Computed values

Formula & Symmetry & System & Functional & Remark & Surface energy [J/m²] & lab value \\
\hline
orthorhombic Ni12Pd4B(001) slab & Cmcm & - & DFT-r2SCAN & - & 2.0 & - \\
orthorhombic CdZn3In2Al2As4S4(112) slab & Cmm2 & - & DFT-r2SCAN & - & 0.5 & - \\
tetragonal Be3GePN5(121) slab & P-4 & - & DFT-r2SCAN & may be polar & 2.6 & - \\
monoclinic LiCuO2(100) slab & C2/m & - & r2SCAN+U+rVV10 & - & 0.5 & - \\
ThFe4P2 & P42/mnm & (201) surface & DFT-r2SCAN & - & 1.6 & - \\
MgZnSn2As4 & I-4 & (103) surface & r2SCAN+rVV10 & - & 0.8 & - \\
alpha-titanium(11-20) slab & P63/mmc & - & DFT-r2SCAN & - & 2.0 & Ti (P63/mmc): mean surface energy = 1.7 J/m² \\
orthorhombic Mg2ZnO3(100) slab & Cmcm & - & DFT-r2SCAN & - & 1.0 & - \\
monoclinic Ba2IrO4(010) slab & C2 & - & DFT-r2SCAN & - & 0.7 & - \\
P4S3I2 & Pnma & (100) surface & r2SCAN+rVV10 & - & 0.1 & - \\
triclinic Cu3O2(O2) & P-1 & (101) slab & r2SCAN+U+rVV10 & may be polar & 1.2 & - \\
tetragonal BaBe2N2(001) slab & I4/mcm & - & r2SCAN+rVV10 & - & 1.0 & - \\
BaSn2Bi & R-3m & (01-15) surface & r2SCAN+rVV10 & - & 0.6 & - \\
cubic lanthanum sesquicarbide (La2C3) & I-43d & (310) slab & DFT-r2SCAN & perhaps lowered by a distortion & 0.8 & - \\
cubic LiSbSe2(110) slab & Fd-3m & - & r2SCAN+rVV10 & - & 0.5 & - \\
ZrAgZn & P63/mmc & (11-20) surface & DFT-r2SCAN & - & 1.6 & - \\
trigonal KY2AuO4(01-13) slab & P-3m1 & - & DFT-r2SCAN & - & 0.8 & - \\
rhombohedral LuTi2B6(11-23) slab & R-3m & - & DFT-r2SCAN & - & 2.8 & - \\
triclinic ReC12As3N12F32(011) slab & P1 & - & DFT-r2SCAN & - & 0.0 & - \\
orthorhombic TlAgMgCdSe4(100) slab & P2221 & - & DFT-r2SCAN & - & 0.4 & - \\
tetragonal Sc2InGe2(310) slab & P4/mbm & - & DFT-r2SCAN & - & 0.8 & - \\
orthorhombic Sc2SbS(111) slab & Pnma & - & DFT-r2SCAN & - & 0.9 & - \\
A15 Zr3Sn(210) slab & Pm-3n & - & DFT-r2SCAN & - & 1.6 & - \\
trigonal BiTiRuO6(2-1-12) slab & P312 & - & DFT-r2SCAN & - & 0.8 & - \\